First-principles data

Compound; Case; Functional; Remark; Stable charge state at the VBM of amorphous InGaZnO4 [e]; Stable defect charge for the Fermi level at the bottom of the conduction band of amorphous InGaZnO4 [e]
O vacancy with added H near the amorphous Al2O3/amorphous InGaZnO4 interface; 5.1 Å into the a-Al2O3 from interface 1; HISS; "one site in one model; shallow levels aren't counted; the passivant doesn't stay bonded at the defect"; 3; 1
an O vacancy with added NH near the interface of amorphous SiO2 on amorphous InGaZnO4; 1.3 Å into the amorphous InGaZnO4 from interface 1; HISS; "one site in one model; shallow levels aren't counted; the passivant doesn't stay bonded at the defect; includes a wider rearrangement of the stack"; 4; 0.00